Computed values

- the gas-phase dissociative electron attachment e⁻ + Cr(CO)5(PH3) → Cr(CO)4(PH3)⁻ + CO: ωB97M-V//ωB97X-D3(BJ) (remark: not checked against measurements) thermochemical threshold energy at 0 K 0.17 eV
- Si(100)-(2×1), with one OH and one H on each dimer, and every OH on the same side of the row, Cl atom (bonded to Nb; Cl-Nb 2.27 Å) of intact adsorbed NbCl5, coverage 0.85 per nm²: r²SCAN on r²SCAN+rVV10 geometries (remark: the surface is metastable, as it has a lower form) Bader charge of Cl (ground state) -0.46 e
- amorphous oxide with a metal composition of In:Ga:Zn = 1:4:1, O atom (bonded to 1 In and 2 Ga; 3.08 Å from the defect) at an O vacancy (charge 0; the missing O was bonded to 1 In and 3 Ga; nearest metals Ga at 1.5 Å, Ga at 2.0 Å, Ga at 2.4 Å, In at 2.5 Å and Ga at 3.2 Å): r²SCAN (remark: not checked against measurements; a learned potential made the glass; with the core hole its sign may differ) initial-state O 1s binding-energy shift (relative to its element's mean in the defect-free film) 0.02 eV, initial-state O 1s binding-energy shift (relative to the same atom without the defect) 0.03 eV
- molybdenum mononitride (Pnma), Br bound to the N vacancy, Br adjacent to 6 Mo and 8 N: r²SCAN Bader charge of Br -0.65 e, Bader volume of Br 14.9 Å³
- Zn diffusion in bulk Cu: r²SCAN (remark: this method missed its lab check) energy of the substitutional Zn above the most stable state of Zn there 0.00 eV, energy of the pair of substitutional Zn and a vacancy on Cu sites above the most stable state of Zn there 1.09 eV
- Mo((CH3)3CN)2Cl2 adsorbed on Mo(110) precovered with 3.4 C2H5 per nm², A = 1.75 nm²: r²SCAN+rVV10//rev-vdW-DF2 (remark: the same calculation in rev-vdW-DF2 missed its lab check on clean surfaces; it may split as it lands; an adsorbed state may be short-lived) change in adsorption energy from the clean surface (positive if weaker) 1.62 eV
- amorphous ternary oxide containing gallium and zinc in a mole ratio of 5 to 1, O atom (bonded to 3 Ga and 1 Zn; 2.72 Å from the defect) at an O vacancy holding one H (charge -1; as H on metal; the missing O was bonded to 3 Ga; nearest metals Ga at 1.6 Å, Ga at 1.7 Å, Ga at 2.2 Å, Ga at 3.2 Å and Ga at 3.3 Å): r²SCAN (remark: not checked against measurements; a learned potential made the glass; metals trap two of the electrons; without the cell's charged background, about 0.2 eV higher per unit of positive charge; with the core hole its sign may differ) initial-state O 1s binding-energy shift (relative to its element's mean in the defect-free film) -0.01 eV, initial-state O 1s binding-energy shift (relative to the same atom without the defect) -0.09 eV
- solid Ga(C9H15N2)2(Me) (C9H15N2 has SMILES CC(C)(C)NCc1ccc[n-]1), hypothetical P21/c molecular crystal with 8 formula units in the primitive cell, packing taken from the Al analog: rev-vdW-DF2 density 1.283 g/cm³, lattice constant along the unique axis 14.769 Å